First-principles data

Crystal & Symmetry & Case & Theory & Remark & Result \\
\hline
indium gallium zinc oxide & #10 & V(In)–Sn(Ga), cation-ordered structure, In site coordinated by 6 O, average distance 2.19 Å, total magnetic moment 1 μB for q = -1 and 0 μB for q = -2 & DD-r2SCAN & the same atoms are lower as another defect; such barriers missed their lab check, and real ones can be far lower & classical capture barrier from the configuration-coordinate curves (electron capture at charge -1) 0.15 eV; Marcus capture barrier (electron capture at charge -1) 0.18 eV; Marcus capture barrier (hole capture at charge -2) 0.09 eV \\
Si3N4 on polar GaN surfaces & - & N vacancy (charge +1; 5.3 Å into the amorphous Si3N4 from the interface at the N face (000-1) of GaN; nearest its centre are Si at 1.4 Å, Si at 2.0 Å and N at 2.3 Å) in a stack & PBEsol on HSE06 geometries & atoms' shifts narrowly missed their lab check; one small model of the interface; includes a wider rearrangement of the stack; atoms move off their sites; a bond of the stack has broken & initial-state N 1s binding-energy shift caused by the defect (one atom 3.1 Å from the defect's centre, the higher in value of 2 sorts there) 0.25 eV; initial-state Si 2p binding-energy shift caused by the defect (one atom 3.1 Å from the defect's centre) -0.17 eV; initial-state N 1s binding-energy shift caused by the defect (one atom 3.2 Å from the defect's centre) 1.83 eV; initial-state N 1s binding-energy shift caused by the defect (one atom 3.3 Å from the defect's centre) -1.84 eV \\
cubic rocksalt (B1) AlN with lithium and phosphorus substituting 8.33% and 8.33% of the cations, respectively & - & stress-free, Al40Li4P4N48 SQS supercell, one configuration & r2SCAN+rVV10 & - & mean Bader charge of Al 2.54 e; mean Bader charge of P 3.13 e; mean Bader charge of Li 0.88 e; mean Bader charge of N -2.45 e \\
amorphous HfO2 bearing 6.7 fluorine atoms per square nanometer & - & N atom (bonded to 2 C and Si, and to Hf of the surface; one of 2 alike) of intact adsorbed SiMe2(NMe2)2, adsorbed at an areal density of 0.84/nm² & r2SCAN on r2SCAN+rVV10 geometries & one small patch, and a learned potential made the glass; the surface is metastable, as it has a lower form & Bader charge of N (ground state) -1.49 e; Bader charge of N (with the core hole, counting its charge) -1.30 e; adsorbate's gain of Bader electrons with the core hole (which overstates the charge transfer) 0.14; range of the initial-state N 1s shifts over the like atoms (highest less lowest) 0.08 eV \\
6-atom Sn cluster adsorbed on H-passivated Si(100)-2×1, one H bonded to every dimer atom & - & without surface reaction & HSE06+D3(BJ)//r2SCAN+rVV10 & the same calculation in r2SCAN+rVV10 missed its lab check & energy of the heaped or upright form less the flat-lying form -1.68 eV \\
In-Ga-Zn oxide (amorphous, 10:1:1 metal atomic ratio) & - & O atom (of a hydroxyl; neighbours In at 2.01 Å (which has 5 O), In at 2.16 Å (6 O), In at 2.49 Å (5 O); H at 1.043 Å; 1.04 Å from the defect) at interstitial H (charge +1; as a hydroxyl; nearest metals In at 2.5 Å, In at 2.6 Å, In at 2.6 Å, In at 2.7 Å and In at 3.2 Å), convolved with a 1 eV broadening function, energies calibrated on the observed peak of ZnO & r2SCAN with a full core hole & not checked against measurements; a learned potential made the glass & peak cross-section of the O K-edge absorption (1st of 2 peaks) 0.59 Mb; peak cross-section of the O K-edge absorption (2nd of 2 peaks) 1.23 Mb \\
polar orthorhombic (Pca21) ZrO2 with Zn on 3.12% of the cation sites and Mo on 3.12% of the cation sites & - & fully relaxed, one Zr30ZnMoO64 SQS, lowest unconstrained polarization switching pathway found for 32 f.u. & r2SCAN+rVV10 & - & volume per cation site (at the transition state) 34.02 Å³; calculated band gap (at the transition state) 2.70 eV \\
the reaction Ti(CH3)2Cp2* → Ti(CH3)2(Cp)* + (Cp)* on Si/Ti-terminated Ti5Si3(0001) & - & - & harmonic transition-state theory on rev-vdW-DF2 & this method missed its lab check on barriers; the program warned about an electronic state; the path may rise further; only an estimate, as no saddle converged & log10 of the forward rate constant in s⁻¹ (200 °C) 8.4; log10 of the forward rate constant in s⁻¹ (300 °C) 9.2; log10 of the forward rate constant in s⁻¹ (400 °C) 9.7; log10 of the backward rate constant in s⁻¹ (300 °C, per site at unit coverages) -13.6; log10 of the reaction probability per collision from the gas (300 °C) 0.0 \\
indium(III) arsenide & #216 & uniaxial tension along [111] superimposed on a constant hydrostatic pressure of 4 GPa, other stress components relaxed, stress and strain relative to the hydrostatic state & r2SCAN & - & true tensile stress (at 1% tensile strain) 1.03 GPa; true tensile stress (at 2.5% tensile strain) 2.56 GPa; true tensile stress (at 5% tensile strain) 5.12 GPa; true tensile stress (at 7.5% tensile strain) 7.59 GPa; true tensile stress (at 10% tensile strain) 9.90 GPa; true tensile stress (at 12.5% tensile strain) 11.9 GPa \\
amorphous SiO2 with 4.1 OH per nm² & - & band of the O-H stretch of hydrogen-bonded OH bonded to Si (one mode per cell) at the reacting site after the step O-H* + O-Si(nPr)Cl2* → (O)2Si(nPr)Cl* + HCl (earlier: Si(nPr)Cl3 binds at O-H and loses Cl as HCl), 1.5 nm² cell & PBEsol & such values missed their lab check in r2SCAN+rVV10; one small patch, and a learned potential made the glass; the product may have lower forms & harmonic wavenumber 3434 cm-1 \\
reaction Cu(dmap)2* → Cu(dmap)* + dmap* on Al-terminated θ-CuAl2(001) precovered with 10.9 O per nm² & - & 1.83 nm² cell, dmap: 1-dimethylamino-2-propoxide & optB88-vdW//rev-vdW-DF2 & the same calculation in rev-vdW-DF2 missed its lab check on clean surfaces' barriers; the layer has a lower arrangement that the search missed; the surface itself rearranges; the layer rearranges into a higher form than its reference, and a lower one may exist; the clean surface was searched harder than the layer; it binds differently on the clean surface; the clean surface's cell may differ in width; the clean surface's value is doubtful & energy of the transition state less that on the clean surface, both relative to the gas 0.81 eV \\
molybdenum & #229 & ordered Ag-for-Mo substitution (1 per 16 Mo sites), charge-neutral Mo15Ag cell with Pm-3m symmetry, uniaxial tensile loading along [100], all other stress components relaxed to zero & r2SCAN & - & true tensile stress (at 12.5% tensile strain) 23.1 GPa; true tensile stress (at 13.8% tensile strain) 22.4 GPa; true tensile stress (at 15% tensile strain) 22.0 GPa \\
4H-carborundum & - & N(C)–Mg(Si), 4H polytype, charge +1, spin 1, on the hexagonal site of C and the quasi-cubic site of Si, about Cs symmetry, nucleus: C with 3 Si at 1.85 to 1.87 Å and 1 Mg at 2.13 Å, with the most spin, mean of 2 alike & PBEsol on HSE06 geometries & - & isotropic ¹³C hyperfine coupling a 10.1 MHz; axial ¹³C hyperfine coupling b (A∥ = a + 2b) 14.0 MHz; net spin on the atom (in its Voronoi cell) 0.312 electrons \\
monoclinic zirconium oxide & #14 & Y(Zr)–Ti(Zr), energetically preferred configuration in each charge state & DD-r2SCAN & the pair may not be bound; not checked against measurements & transition level above valence band (-1/-2) 4.38 eV; pressure coefficient of the transition level's height above the valence band (-1/-2) 21 meV/GPa; pressure coefficient of the transition level's depth below the conduction band (-1/-2) -19 meV/GPa \\
second transition state in the aqueous cleavage of the Si-C bond of Si(OH)2F-CH2SiH3 (a cluster model of SiC or SiCO) by water (helped by NH3) & - & 3 further explicit waters, etchant at 1 mol/L, associative path; at this point: Si-C breaks and H transfer & ωB97M-V/SMD//B3LYP-D4 & - & Si-C Wiberg bond order (bond to the leaving group) 0.14; intrinsic atomic orbital charge on the central Si 1.96 e; intrinsic atomic orbital charge on the leaving C -1.23 e \\
additional C atom in a-WN & - & one amorphous cell, energetically most favourable site, W 2.01 Å, W 2.01 Å, W 2.22 Å, W 2.22 Å, W 2.31 Å nearby, zero-point energy excluded & r2SCAN & not checked against measurements; a most stable site has a host atom moved to another place, and a lower one may have been missed; a learned potential made the glass & solution energy at the most stable site (per atom, from diamond) 0.14 eV \\
CH3OH adsorbed on Si-terminated HfSi(210) (axes b < c < a) & - & - & rev-vdW-DF2 & - & shortest bond from adsorbate O to surface Hf 2.27 Å; C-H bond length within the adsorbate 1.10 Å; C-O bond length within the adsorbate 1.45 Å; O-H bond length within the adsorbate 0.98 Å \\
amorphous Ga-Zn oxide (Ga:Zn = 5:1) & - & Ga atom (with a share of the trapped electrons; neighbours O at 1.87, 1.88 and 1.93 Å; nearest metal Ga at 2.40 Å; 1.57 Å from the defect) at an O vacancy (charge 0; the missing O was bonded to 3 Ga; nearest metals Ga at 1.4 Å, Ga at 1.6 Å, Ga at 2.6 Å, Ga at 3.3 Å and Ga at 3.3 Å) & r2SCAN & not checked against measurements; a learned potential made the glass; includes a lasting rearrangement of the glass; with the core hole its sign may differ & initial-state Ga 1s binding-energy shift (relative to its element's mean in the defect-free film) 0.05 eV; initial-state Ga 1s binding-energy shift (relative to the same atom without the defect) -0.03 eV \\
corundum (aluminium oxide) & - & V(O)–Ge(Al), spin state with total moment 0 μB for defect charge +3 and 1 μB for defect charge +2, metastable form of the defect at charge +2 & DD-r2SCAN & one charge is never the lowest (negative U); the pair isn't bound at some charges; such values missed their lab check & vertical emission energy if radiative (electron capture at charge +3) 4.58 eV; vertical photoionization energy (electron release from charge +2) 7.99 eV; vertical emission energy if radiative (hole capture at charge +2) 2.16 eV; vertical photoionization energy (hole release from charge +3) 5.57 eV \\
bond scission in Mo(NH3)P(PF3)2* to give MoP(PF3)2* and NH3* on a β-Mo2N(001) slab terminated by Mo and N atoms & - & - & r2SCAN+rVV10//rev-vdW-DF2 & this method puts whole depositions too far uphill; the program warned about an electronic state & reaction energy (each species adsorbed separately) 0.31 eV \\
aqueous [Mo(C5H7O2)(H2O)4]²⁺ & - & octahedral, quartet, ligand bound by 2 carbonyl O; ligand, in any protonation state: acetylacetonate & ωB97M-V/SMD//B3LYP-D4 with 12 explicit outer waters & - & total intrinsic atomic orbital charge on the outer waters 0.63 e \\
NiSi2 & Fm-3m & interstitial O, most stable site, O next to 2 Si and 1 Ni & r2SCAN & rough, from a coarse k-mesh & relaxation volume 13.0 Å³ \\
gaseous Al(NCO) & - & name: (isocyanato)aluminium & binary-encounter-Bethe (BEB) theory on G0W0 levels//ωB97X-D3(BJ) & this method missed its lab check & peak total electron-impact ionization cross section 7.95 Å² \\
unmodified silver (111) & - & ordered monolayer of the carboxylic acid C11H5F17O2 (R-COOH → RCOO* + ½ H2, R = 1H,1H,2H,2H-perfluorodecyl), 2.78 molecules/nm², 1 per cell & optB88-vdW on rev-vdW-DF2 geometries & this kind of calculation missed its lab check; such changes were mostly too negative; noisy by about 0.05 eV & change in work function on coating 1.29 eV \\
wurtzite ZnO(10-10) fluorinated to 11.9 F/nm² & - & surface Zn atom (bonded to 2 O and 2 F, and to F of the adsorbate; 2.7 Å below the adsorbate-free surface's top heavy atom) beside reacted HF (split into F (on Zn) and H (on O)), adsorbed at an areal density of 0.75/nm² & r2SCAN ΔSCF on r2SCAN+rVV10 geometries & its lab check passed, but had no case like this; the surface is metastable, as it has a lower form; other products may be lower & core-level Zn 2p3/2 binding-energy shift (relative to the substrate's own line) 0.84 eV; initial-state part of the Zn 2p3/2 shift (relative to the substrate's own line) 0.16 eV; final-state (screening) part of the Zn 2p3/2 shift (relative to the substrate's own line) 0.68 eV \\
germanium & #227 & ordered As-for-Ge substitution (1 per 16 Ge sites), neutral Ge15As supercell, space group F-43m, (111)[11-2] shear, all other stress components relaxed & r2SCAN & - & distance between the Ge-Ge neighbours that the load stretches most (at 17.5% shear strain) 2.503 Å; distance between the Ge-Ge neighbours that the load stretches most (at 21% shear strain) 2.511 Å; distance between the Ge-Ge neighbours that the load stretches most (at 24.5% shear strain) 2.519 Å; distance between the Ge-Ge neighbours that the load stretches most (at 28% shear strain) 2.528 Å; distance between the Ge-Ge neighbours that the load stretches most (at 31.5% shear strain) 2.538 Å; distance between the Ge-Ge neighbours that the load stretches most (at 33.2% shear strain) 2.543 Å \\
amorphous Ga2O3 (a-Ga2O3) & - & O atom (bonded to 3 Ga; 3.30 Å from the defect) at interstitial H (charge -1; as a hydroxyl; nearest metals Ga at 2.3 Å, Ga at 2.5 Å, Ga at 2.7 Å, Ga at 2.8 Å and Ga at 3.0 Å) & r2SCAN & such values missed their lab check; a learned potential made the glass; metals trap two of the electrons; includes a lasting rearrangement of the glass & quadrupole coupling C_Q of ¹⁷O 5.02 MHz; field-gradient asymmetry η 0.21 \\
Cu(111) (clean surface) & - & N atom (bonded to H, C and Si, and to Cu of the surface) of intact adsorbed SiH2(NHtBu)2, adsorbed at an areal density of 0.67/nm² & r2SCAN+rVV10 & - & bond length N-H 1.02 Å; bond length N-C 1.50 Å; bond length N-Si 1.78 Å; bond length N-Cu (to the surface) 2.22 Å; height above the adsorbate-free surface's top heavy atom 2.4 Å \\
isolated Fe atom adsorbed on the basal plane of single-layer 1T-HfS2 & - & - & rev-vdW-DF2 & the same calculation in r2SCAN+rVV10 missed its lab check on barriers & hopping diffusion barrier in the easiest direction 1.247 eV \\
In-Ga-Zn oxide (amorphous, 2:1:3 metal atomic ratio) & - & O atom (neighbours Ga at 1.89 Å (which has 4 O), In at 2.16 Å (4 O), In at 2.19 Å (5 O), In at 2.44 Å (5 O); 2.53 Å from the defect) at an O vacancy holding one H (charge +1; as H on metal; the missing O was bonded to 3 In; nearest metals In at 2.1 Å, In at 2.2 Å, In at 2.6 Å, Ga at 2.7 Å and Ga at 3.2 Å) & HSE06 on r2SCAN geometries & such values missed their lab check; a learned potential made the glass & quadrupole coupling C_Q of ¹⁷O 3.21 MHz; field-gradient asymmetry η 0.58 \\
pre-reaction complex of the gas-phase ligand exchange TiH3Br + SiH4 → TiH4 + SiH3Br & - & spin singlet & r2SCAN-D4//ωB97X-D3(BJ) & not checked against measurements & enthalpy at 298 K relative to the separated reactants -43.6 kJ/mol \\
rhombohedral perovskite lanthanum aluminum oxide & - & point defect Be(i), at the lowest point of the migration energy curve & HSE06 & rough, as the host's stress is far from linear; a rival form or path lies close; not checked against measurements & relaxation volume (charge +2, Fermi level at the valence band top) 11.3 Å³; relaxation volume (charge +2, Fermi level at the conduction band bottom) 8.4 Å³ \\